Relaxed structures from a DFT study of a Si dangling bond (backed by three Si, a centre of the Pb family) near the interface of SiO2 on Si0.75Ge0.25(110) strained to Si

They can include metastable forms and reference structures, such as a clean host or a free molecule. Learned potentials proposed many of the starting structures, and made any amorphous part.

A reaction's end (FGe24H6O73Si128, net moment 1 μB), relaxed in HSE06:
232
Lattice="10.8886 0 0 0 11.5491 0 -0.1192 0.8476 31.2664" pbc="T T T"
Si 1.479 4.086 0.581
Si 1.507 0.334 0.677
Si 7.957 2.164 0.686
Si 2.857 6.006 0.712
Si 7.976 6.105 0.658
Si 1.456 7.869 0.654
Si 2.896 2.222 0.828
Si 6.713 4.146 0.85
Si 6.677 8.031 0.825
Si 8.035 9.946 0.793
Si 6.616 0.245 0.876
Si 2.599 9.865 0.93
Si 10.878 0.302 2.526
Si 9.482 2.198 2.519
Si -0.009 4.12 2.484
Si 9.472 6.022 2.505
Ge -0.001 7.941 2.573
Si 9.522 9.922 2.606
Si 4.017 6.045 2.741
Si 5.328 0.255 2.8
Si 4.053 2.2 2.824
Ge 5.419 4.136 2.824
Ge 5.381 7.995 2.796
Si 3.982 9.904 2.761
Si 8.138 2.195 4.503
Si 1.273 4.164 4.504
Si 8.186 6.043 4.523
Si 1.231 0.264 4.554
Si 6.773 0.286 4.629
Si 2.656 6.048 4.625
Si 1.293 7.949 4.614
Ge 8.179 9.902 4.601
Ge 2.598 2.201 4.665
Si 6.845 4.134 4.692
Si 6.813 7.945 4.678
Ge 2.643 9.903 4.7
Si 10.845 0.242 6.519
Ge 9.458 2.166 6.501
Ge 10.857 4.151 6.508
Si 4.071 6.046 6.52
Si 9.491 6.093 6.481
Si 5.45 0.254 6.575
Ge 4.066 2.204 6.607
Si 5.453 4.146 6.574
Si 5.426 7.972 6.581
Si 10.857 7.982 6.554
Si 4.079 9.897 6.616
Si 9.505 9.889 6.582
Ge 8.116 6.063 8.434
Ge 1.337 0.264 8.483
Si 6.786 0.265 8.498
Si 2.691 2.219 8.545
Si 8.117 2.189 8.484
Si 1.328 4.106 8.489
Si 6.766 4.101 8.503
Ge 2.706 6.053 8.484
Si 1.328 7.999 8.483
Si 6.742 8.008 8.531
Si 2.73 9.871 8.536
Si 8.139 9.898 8.499
Si 9.482 2.187 10.402
Si -0.018 4.083 10.414
Si 4.072 6.088 10.435
Ge 9.539 6.062 10.405
Si 0.01 8.022 10.435
Si 9.506 9.9 10.414
Si 10.845 11.819 10.445
Si 4.004 2.201 10.473
Ge 5.408 4.124 10.466
Si 5.424 7.988 10.484
Si 4.029 9.86 10.493
Ge 5.398 11.813 10.451
Si 8.127 2.192 12.326
Si 2.671 2.186 12.398
Si 1.315 4.101 12.35
Si 6.778 4.093 12.416
Ge 2.669 6.068 12.353
Ge 8.13 6.053 12.389
Si 1.301 8.024 12.408
Si 6.739 7.993 12.438
Si 2.701 9.901 12.432
Ge 8.157 9.899 12.386
Si 1.339 11.804 12.361
Si 6.771 11.836 12.405
Si 4.052 2.169 14.301
Ge 9.519 2.217 14.253
Si 5.418 4.07 14.327
Si 0.007 4.154 14.292
Ge 4.099 6.069 14.327
Si 9.53 6.065 14.308
Si 5.414 11.825 14.323
Si -0.03 7.982 14.354
Si 5.422 8.039 14.394
Si 4.027 9.922 14.395
Si 9.483 9.864 14.373
Ge 0.014 11.78 14.35
Si 1.462 4.098 16.14
Ge 8.067 6.059 16.188
Si 2.779 2.167 16.258
Ge 8.195 2.193 16.268
Si 6.736 4.091 16.256
Si 2.728 6.036 16.258
Si 8.077 9.911 16.255
Si 1.356 11.849 16.335
Si 6.751 11.826 16.251
Ge 1.305 7.973 16.361
Si 6.686 8.026 16.386
Si 2.71 9.924 16.38
Si 0.182 4.198 18.045
Si 9.512 5.941 18.037
Si 4.119 2.181 18.204
Si 9.668 2.327 18.17
Si 5.446 4.108 18.224
Si 4.039 5.99 18.191
Si 10.658 7.973 18.244
Si 9.413 9.973 18.16
Si 5.453 11.796 18.21
Si -0.031 11.815 18.257
Si 5.285 7.949 18.365
Si 3.997 9.979 18.383
O 8.605 5.502 19.345
H 3.196 2.174 19.377
O 8.645 2.755 19.388
O 1.035 4.35 19.46
O 3.098 5.989 19.537
O 8.53 10.111 19.548
O 6.437 11.73 19.529
O 6.397 4.101 19.575
O 0.851 11.59 19.628
O 6.098 7.681 19.793
O 3.122 10.289 19.756
Si 7.972 4.129 19.926
Si 1.908 5.339 20.4
Si 0.282 7.922 20.523
Si 7.432 10.863 20.454
Si 1.767 10.655 20.581
O 1.021 6.549 20.995
O 1.078 9.255 20.986
H 9.855 7.952 21.186
Si 6.111 8.2 21.319
O 6.661 9.718 21.294
O 8.273 4.141 21.485
O 8.099 11.89 21.505
O 2.507 4.489 21.619
O 4.625 8.242 21.975
O 1.947 11.46 21.96
O 6.977 7.227 22.302
O 4.956 3.958 22.53
O 3.09 2.094 22.582
Si 3.36 3.681 22.694
Si 8.716 4.604 22.944
Si 7.714 0.829 22.996
O 6.626 2.011 22.984
O 9.169 6.165 23.024
Si 2.082 0.975 23.165
O 9.953 3.717 23.454
Si 8.085 7.276 23.502
O 0.711 1.693 23.647
Si 6.08 3.404 23.568
Si 4.429 8.349 23.578
O 8.403 8.867 23.684
O 9.042 1.267 23.774
O 7.352 4.377 23.807
O 7.02 11.168 23.773
O 3.194 9.294 23.959
Si 10.21 2.291 24.179
O 2.937 4.091 24.208
O 4.073 6.87 24.153
O 5.802 8.933 24.221
Si 7.206 9.719 24.41
O 2.694 11.781 24.472
H 0.403 9.217 24.858
O 0.817 10.078 24.908
O 5.32 3.25 24.999
Si 2.418 10.269 24.992
O 7.819 6.846 25.062
Si 3.883 3.813 25.497
Si 3.614 6.697 25.7
O 10.117 2.541 25.785
O 2.019 6.961 25.879
O 7.536 9.941 25.974
O 10.296 7.138 26.106
O 9.053 4.881 26.346
O 4.023 5.237 26.254
Si 8.812 6.479 26.291
O 3.19 2.728 26.446
O 4.436 7.833 26.479
O 2.962 10.011 26.502
H 6.453 12.209 26.455
Si 0.801 7.064 26.934
Si 9.478 3.448 26.961
Si 6.721 10.886 27.021
Si 4.1 9.181 27.303
O 5.361 10.146 27.416
O 8.162 7.062 27.649
O 8.172 2.797 27.681
O 0.968 8.37 27.848
O 1.456 1.337 27.854
Si 2.683 2.371 27.921
O 0.852 5.838 27.955
O 10.518 3.615 28.191
O 7.538 11.032 28.402
O 9.932 12.094 28.595
O 2.201 3.716 28.684
O 9.682 9.495 28.739
O 3.882 1.699 28.759
Si 0.802 4.506 28.835
O 3.801 8.599 28.787
O 7.64 4.976 29.02
Si 7.507 6.567 29.034
Si 0.606 12.15 29.003
Si 7.583 3.384 29.071
O 5.953 7.019 29.121
Si 0.357 9.219 29.058
O 1.131 10.631 29.14
Si 8.961 10.898 29.098
O 6.026 3.016 29.207
Si 4.84 2.231 29.928
Si 4.769 7.86 29.85
F 3.758 10.892 30.005
O 8.35 7.08 30.331
H 4.552 11.306 30.308
O 0.731 1.34 30.436
O 8.399 2.878 30.386
O 0.554 4.848 30.395
O 0.504 8.526 30.509
O 3.82 6.883 30.726
O 8.821 10.966 30.7
O 5.505 0.989 30.768
O 5.509 8.935 30.814
O 3.98 3.121 30.953
H 5.621 5.022 31.004

A reaction's end (FGe24H6O73Si128, net moment 1 μB), relaxed in HSE06:
232
Lattice="10.8886 0 0 0 11.5491 0 -0.1192 0.8476 31.2664" pbc="T T T"
Si 1.498 4.099 0.56
Si 7.976 6.091 0.638
Si 1.426 7.879 0.646
Si 1.437 0.367 0.653
Si 7.95 2.179 0.66
Si 2.856 6.036 0.679
Si 2.606 9.904 0.705
Si 2.891 2.214 0.795
Si 6.697 4.148 0.848
Si 8.036 9.951 0.821
Si 6.633 0.259 0.895
Si 6.702 8.025 0.863
H 4.824 9.877 1.177
Si 10.863 0.32 2.538
Si 9.49 2.227 2.488
Si 0.019 4.133 2.475
Si 9.491 6.029 2.479
Ge 0.006 7.959 2.585
Si 4.08 9.916 2.568
Si 9.527 9.931 2.62
Si 4.013 6.044 2.721
Si 5.359 0.306 2.829
Si 4.041 2.21 2.806
Ge 5.412 4.138 2.82
Ge 5.416 7.949 2.842
Si 1.249 0.278 4.538
Si 8.162 2.212 4.488
Si 1.28 4.172 4.505
Si 8.212 6.045 4.511
Si 2.669 6.049 4.616
Si 1.308 7.947 4.61
Ge 2.659 9.903 4.626
Ge 8.182 9.912 4.609
Si 6.793 0.309 4.651
Ge 2.61 2.215 4.661
Si 6.856 4.143 4.678
Si 6.84 7.941 4.712
Si -0.021 0.241 6.51
Ge 9.48 2.172 6.489
Ge -0.016 4.158 6.512
Si 4.084 6.05 6.513
Si 9.508 6.098 6.475
Si 5.464 0.265 6.581
Ge 4.08 2.215 6.602
Si 5.471 4.153 6.568
Si -0.015 7.991 6.552
Si 5.439 7.974 6.592
Si 4.096 9.904 6.561
Si 9.518 9.895 6.582
Ge 8.129 6.071 8.428
Ge 1.353 0.27 8.475
Si 6.798 0.269 8.502
Si 2.706 2.226 8.541
Si 8.133 2.192 8.473
Si 1.342 4.112 8.491
Si 6.783 4.106 8.496
Ge 2.721 6.057 8.48
Si 1.343 8.005 8.479
Si 6.754 8.014 8.539
Si 2.747 9.878 8.498
Si 8.153 9.904 8.5
Si 9.494 2.19 10.396
Si -0.008 4.088 10.414
Si 4.084 6.092 10.433
Ge 9.551 6.068 10.401
Si 0.024 8.028 10.432
Si 9.519 9.905 10.414
Si -0.03 11.823 10.439
Si 4.016 2.205 10.47
Ge 5.422 4.128 10.46
Si 5.435 7.993 10.488
Si 4.04 9.864 10.47
Ge 5.409 11.818 10.452
Si 8.137 2.195 12.32
Si 2.681 2.19 12.394
Si 1.324 4.104 12.351
Si 6.788 4.096 12.412
Ge 2.68 6.07 12.353
Ge 8.14 6.057 12.386
Si 1.312 8.027 12.405
Si 6.749 7.997 12.441
Si 2.712 9.904 12.416
Ge 8.167 9.903 12.387
Si 1.35 11.807 12.355
Si 6.781 11.838 12.406
Ge 9.528 2.219 14.249
Si 4.06 2.173 14.298
Si 5.427 4.073 14.324
Si 0.015 4.157 14.294
Ge 4.105 6.071 14.33
Si 9.538 6.068 14.306
Ge 0.022 11.781 14.344
Si 5.421 11.828 14.321
Si -0.022 7.984 14.352
Si 5.43 8.04 14.396
Si 4.035 9.924 14.386
Si 9.49 9.866 14.375
Si 1.466 4.1 16.146
Ge 8.077 6.059 16.19
Si 6.758 11.828 16.249
Si 2.784 2.169 16.254
Ge 8.205 2.194 16.266
Si 6.745 4.091 16.252
Si 2.732 6.037 16.263
Si 8.081 9.911 16.258
Si 1.361 11.851 16.329
Ge 1.308 7.975 16.362
Si 6.692 8.024 16.39
Si 2.714 9.926 16.371
Si 9.519 5.939 18.044
Si 0.193 4.198 18.058
Si 4.122 2.181 18.199
Si 9.675 2.329 18.171
Si 5.452 4.106 18.218
Si 4.042 5.984 18.198
Si 10.658 7.976 18.245
Si 9.413 9.977 18.166
Si 5.456 11.796 18.204
Si -0.027 11.816 18.252
Si 5.284 7.947 18.366
Si 4.001 9.979 18.375
O 8.608 5.498 19.349
H 3.2 2.176 19.372
O 8.648 2.753 19.387
O 1.045 4.344 19.475
O 6.435 11.731 19.526
O 6.399 4.097 19.572
O 3.117 5.965 19.555
O 8.534 10.124 19.556
O 0.859 11.593 19.619
O 3.127 10.289 19.749
O 6.091 7.681 19.796
Si 7.973 4.125 19.928
Si 1.916 5.335 20.419
Si 0.286 7.926 20.522
Si 7.426 10.868 20.459
Si 1.773 10.657 20.574
O 1.029 6.555 20.991
O 1.084 9.258 20.98
H 9.861 7.955 21.189
Si 6.11 8.198 21.323
O 6.653 9.719 21.291
O 8.263 4.133 21.489
O 8.076 11.901 21.513
O 2.494 4.504 21.663
O 4.631 8.228 21.995
O 1.952 11.464 21.95
O 6.988 7.225 22.294
O 3.075 2.099 22.59
O 4.94 3.965 22.568
Si 3.345 3.683 22.733
Si 8.71 4.599 22.946
Si 7.693 0.829 23.009
O 6.603 2.01 23.014
O 9.172 6.157 23.019
Si 2.067 0.975 23.161
O 9.944 3.709 23.456
Si 8.093 7.274 23.494
O 0.691 1.683 23.637
Si 6.07 3.409 23.599
Si 4.442 8.341 23.6
O 8.414 8.864 23.674
O 9.022 1.264 23.786
O 7.348 4.378 23.814
O 7.006 11.155 23.772
O 3.214 9.298 23.97
Si 10.197 2.284 24.184
O 4.086 6.872 24.198
O 5.822 8.911 24.24
O 2.925 4.063 24.257
Si 7.22 9.711 24.414
O 2.667 11.777 24.47
H 0.383 9.19 24.829
O 0.792 10.054 24.833
O 5.322 3.267 25.038
Si 2.387 10.261 24.974
O 7.823 6.847 25.054
Si 3.879 3.804 25.548
Si 3.603 6.703 25.738
O 10.112 2.536 25.789
O 2.005 6.972 25.879
O 7.571 9.943 25.971
O 10.291 7.135 26.118
O 9.052 4.877 26.337
O 3.998 5.238 26.294
Si 8.807 6.472 26.287
H 6.611 0.719 26.454
O 3.225 2.701 26.509
O 4.392 7.844 26.548
O 2.874 10.004 26.502
Si 0.795 7.05 26.944
Si 9.46 3.443 26.96
Si 6.743 10.914 26.988
O 5.303 10.265 27.22
Si 4.078 9.252 27.281
O 8.148 7.046 27.641
O 8.139 2.801 27.652
O 1.392 1.312 27.838
O 0.878 5.798 27.933
O 0.952 8.342 27.884
Si 2.656 2.304 27.954
O 10.488 3.611 28.2
O 7.469 10.95 28.428
O 9.856 12.064 28.575
O 2.177 3.654 28.714
O 9.634 9.46 28.74
O 3.787 1.549 28.826
Si 0.795 4.48 28.834
O 3.857 8.809 28.823
Si 7.482 3.369 29.02
O 7.453 4.965 28.954
Si 7.452 6.559 29.008
Si 0.527 12.146 28.992
O 5.947 2.909 29.115
O 5.933 7.113 29.095
Si 0.306 9.198 29.072
Si 8.905 10.86 29.105
O 1.054 10.627 29.167
Si 4.815 2.112 29.931
Si 4.769 7.953 29.85
O 8.329 2.92 30.339
O 8.331 7.007 30.305
O 0.642 1.367 30.414
O 0.55 4.857 30.388
O 0.446 8.498 30.521
F 3.368 10.84 30.632
O 3.779 6.955 30.662
O 8.799 10.946 30.708
O 5.551 0.984 30.814
O 3.973 3.069 30.929
O 5.512 8.949 30.878
H 5.599 5.028 31.003
